Computed values

r²SCAN predicts that the Ti-Co-Ga compound TiCoGa5 [P4/mmm, no. 123] has an Im ε_inter at ħω = 0.5 eV of 26, an Im ε_inter at ħω = 0.75 eV of 27, an Im ε_inter at ħω = 1 eV of 17, an Im ε_inter at ħω = 1.25 eV of 22, an Im ε_inter at ħω = 1.5 eV of 19 and an Im ε_inter at ħω = 2 eV of 20.
r²SCAN gives the La-Rh-Cu compound La2RhCu3 [Pmm2, no. 25] an Im ε_inter at ħω = 0.5 eV of 70, an Im ε_inter at ħω = 0.75 eV of 46, an Im ε_inter at ħω = 1 eV of 33, an Im ε_inter at ħω = 1.25 eV of 27, an Im ε_inter at ħω = 1.5 eV of 22 and an Im ε_inter at ħω = 2 eV of 21.
r²SCAN predicts that Ni3Te2 (nickel telluride) [R32, no. 155] has an Im ε_inter at ħω = 0.5 eV of 44, an Im ε_inter at ħω = 0.75 eV of 54, an Im ε_inter at ħω = 1 eV of 45, an Im ε_inter at ħω = 1.25 eV of 30, an Im ε_inter at ħω = 1.5 eV of 30 and an Im ε_inter at ħω = 2 eV of 16.
r2SCAN+rVV10 gives La6CTe5 [C2/m, no. 12] an Im ε_inter at ħω = 3 eV of 5.0 and an Im ε_inter at ħω = 5 eV of 9.7.
r²SCAN predicts that Y2CH2 [P-3m1, no. 164] has an Im ε_inter at ħω = 0.5 eV of 0.00, an Im ε_inter at ħω = 0.75 eV of 0.13, an Im ε_inter at ħω = 1 eV of 4.3, an Im ε_inter at ħω = 1.25 eV of 5.9, an Im ε_inter at ħω = 1.5 eV of 6.9 and an Im ε_inter at ħω = 2 eV of 8.8.
r2SCAN+rVV10 gives AuAs3Te4 [I4/mmm, no. 139] an Im ε_inter at ħω = 3 eV of 4.0 and an Im ε_inter at ħω = 5 eV of 1.7.
r²SCAN gives CoZnGe (cobalt zinc germanide) [P4/nmm, no. 129] an Im ε_inter at ħω = 0.5 eV of 21, an Im ε_inter at ħω = 0.75 eV of 18, an Im ε_inter at ħω = 1 eV of 21, an Im ε_inter at ħω = 1.25 eV of 21, an Im ε_inter at ħω = 1.5 eV of 21 and an Im ε_inter at ħω = 2 eV of 13.
r²SCAN predicts that the Ba-Au-Ga compound BaAu4Ga [C2/m, no. 12] has an Im ε_inter at ħω = 3 eV of 6.1 and an Im ε_inter at ħω = 5 eV of 5.5.
r²SCAN gives Y3Cu2Zn9 [Immm] an Im ε_inter at ħω = 3 eV of 9.1 and an Im ε_inter at ħω = 5 eV of 7.7.
r²SCAN predicts that MgIr [C2/m] has an Im ε_inter at ħω = 0.5 eV of 17, an Im ε_inter at ħω = 0.75 eV of 19, an Im ε_inter at ħω = 1 eV of 16, an Im ε_inter at ħω = 1.25 eV of 15, an Im ε_inter at ħω = 1.5 eV of 16 and an Im ε_inter at ħω = 2 eV of 25.
r2SCAN+rVV10 gives Ba2Cu2SbAs [P-6m2, no. 187] an Im ε_inter at ħω = 0.5 eV of 0.61, an Im ε_inter at ħω = 0.75 eV of 0.38, an Im ε_inter at ħω = 1 eV of 0.61, an Im ε_inter at ħω = 1.25 eV of 3.4, an Im ε_inter at ħω = 1.5 eV of 6.9 and an Im ε_inter at ħω = 2 eV of 13.
r²SCAN predicts that the Zn-Ga compound Zn3Ga2 [R-3m, no. 166] has an Im ε_inter at ħω = 0.5 eV of 196, an Im ε_inter at ħω = 0.75 eV of 127, an Im ε_inter at ħω = 1 eV of 79, an Im ε_inter at ħω = 1.25 eV of 43, an Im ε_inter at ħω = 1.5 eV of 33 and an Im ε_inter at ħω = 2 eV of 20.
r²SCAN predicts that CaYCuSi3 (calcium yttrium copper silicide) [Fmmm, no. 69] has an Im ε_inter at ħω = 3 eV of 12 and an Im ε_inter at ħω = 5 eV of 8.4.
r2SCAN+rVV10 gives Y4ZrSb5 (yttrium zirconium antimonide) [I4/m, no. 87] an Im ε_inter at ħω = 0.5 eV of 12, an Im ε_inter at ħω = 0.75 eV of 8.8, an Im ε_inter at ħω = 1 eV of 9.1, an Im ε_inter at ħω = 1.25 eV of 9.2, an Im ε_inter at ħω = 1.5 eV of 10 and an Im ε_inter at ħω = 2 eV of 13.
r²SCAN predicts that YHf2P3 [Immm] has an Im ε_inter at ħω = 0.5 eV of 28, an Im ε_inter at ħω = 0.75 eV of 30, an Im ε_inter at ħω = 1 eV of 11, an Im ε_inter at ħω = 1.25 eV of 6.4, an Im ε_inter at ħω = 1.5 eV of 5.6 and an Im ε_inter at ħω = 2 eV of 6.0.
r²SCAN gives the Ba-Y-In compound BaYIn2 [P4/mmm, no. 123] an Im ε_inter at ħω = 0.5 eV of 21, an Im ε_inter at ħω = 0.75 eV of 13, an Im ε_inter at ħω = 1 eV of 14, an Im ε_inter at ħω = 1.25 eV of 22, an Im ε_inter at ħω = 1.5 eV of 23 and an Im ε_inter at ħω = 2 eV of 22.
r²SCAN gives the La-Pd-Pt-In compound LaPdPtIn [P-3m1, no. 164] an Im ε_inter at ħω = 0.5 eV of 94, an Im ε_inter at ħω = 0.75 eV of 49, an Im ε_inter at ħω = 1 eV of 26, an Im ε_inter at ħω = 1.25 eV of 16, an Im ε_inter at ħω = 1.5 eV of 13 and an Im ε_inter at ħω = 2 eV of 8.9.
r²SCAN gives Hf2MoB2 (hafnium molybdenum boride) [P4/mbm, no. 127] an Im ε_inter at ħω = 3 eV of 18 and an Im ε_inter at ħω = 5 eV of 12.
r²SCAN predicts that the Y-Ni-Ag compound Y2Ni2Ag3 [Cmmm, no. 65] has an Im ε_inter at ħω = 3 eV of 12 and an Im ε_inter at ħω = 5 eV of 4.7.
r²SCAN gives Zr2SeS2 [C2/m] an Im ε_inter at ħω = 0.5 eV of 6.8, an Im ε_inter at ħω = 0.75 eV of 8.0, an Im ε_inter at ħω = 1 eV of 18, an Im ε_inter at ħω = 1.25 eV of 19, an Im ε_inter at ħω = 1.5 eV of 14 and an Im ε_inter at ħω = 2 eV of 4.8.
r²SCAN gives Cu3SbSe4 [P-43m, no. 215] an Im ε_inter at ħω = 3 eV of 8.2 and an Im ε_inter at ħω = 5 eV of 7.9.
r²SCAN gives the Ta-Mo compound TaMo5 [C2/m, no. 12] an Im ε_inter at ħω = 3 eV of 24 and an Im ε_inter at ħω = 5 eV of 20.
r²SCAN predicts that SrMgCu2Si2 [P-3m1] has an Im ε_inter at ħω = 0.5 eV of 39, an Im ε_inter at ħω = 0.75 eV of 15, an Im ε_inter at ħω = 1 eV of 11, an Im ε_inter at ħω = 1.25 eV of 14, an Im ε_inter at ħω = 1.5 eV of 11 and an Im ε_inter at ħω = 2 eV of 7.7.
r2SCAN+rVV10 predicts that Y6Te2Se [C2/m, no. 12] has an Im ε_inter at ħω = 3 eV of 6.7 and an Im ε_inter at ħω = 5 eV of 7.2.
r²SCAN gives the Zr-Au-Al compound Zr2Au3Al2 [C2/m, no. 12] an Im ε_inter at ħω = 0.5 eV of 41, an Im ε_inter at ħω = 0.75 eV of 37, an Im ε_inter at ħω = 1 eV of 33, an Im ε_inter at ħω = 1.25 eV of 32, an Im ε_inter at ħω = 1.5 eV of 33 and an Im ε_inter at ħω = 2 eV of 24.
r2SCAN+rVV10 gives InSb-IV [Cmcm, no. 63] an Im ε_inter at ħω = 3 eV of 14 and an Im ε_inter at ħω = 5 eV of 4.6.
r²SCAN predicts that the Sr-Pd-Sn compound SrPdSn3 [I4mm, no. 107] has an Im ε_inter at ħω = 3 eV of 15 and an Im ε_inter at ħω = 5 eV of 6.0.
r²SCAN gives the Pd-Pt-Ag compound PdPt2Ag [P4/mmm, no. 123] an Im ε_inter at ħω = 3 eV of 10 and an Im ε_inter at ħω = 5 eV of 4.5.
r²SCAN predicts that NdRh2B2C [I4/mmm, no. 139] has an Im ε_inter at ħω = 0.5 eV of 26, an Im ε_inter at ħω = 0.75 eV of 26, an Im ε_inter at ħω = 1 eV of 22, an Im ε_inter at ħω = 1.25 eV of 21, an Im ε_inter at ħω = 1.5 eV of 18 and an Im ε_inter at ħω = 2 eV of 17.
r²SCAN gives the Pt-Ni-Al compound Pt2NiAl [Cmmm, no. 65] an Im ε_inter at ħω = 0.5 eV of 39, an Im ε_inter at ħω = 0.75 eV of 36, an Im ε_inter at ħω = 1 eV of 32, an Im ε_inter at ħω = 1.25 eV of 29, an Im ε_inter at ħω = 1.5 eV of 28 and an Im ε_inter at ħω = 2 eV of 22.
r²SCAN predicts that BiO2 (bismuth oxide) [P4_2/mnm, no. 136] has an Im ε_inter at ħω = 0.5 eV of 1.3, an Im ε_inter at ħω = 0.75 eV of 1.4, an Im ε_inter at ħω = 1 eV of 1.5, an Im ε_inter at ħω = 1.25 eV of 1.2, an Im ε_inter at ħω = 1.5 eV of 0.82 and an Im ε_inter at ħω = 2 eV of 0.54.
r²SCAN gives Hf2Ni6Ge [P-3m1] an Im ε_inter at ħω = 0.5 eV of 87, an Im ε_inter at ħω = 0.75 eV of 49, an Im ε_inter at ħω = 1 eV of 43, an Im ε_inter at ħω = 1.25 eV of 33, an Im ε_inter at ħω = 1.5 eV of 32 and an Im ε_inter at ħω = 2 eV of 25.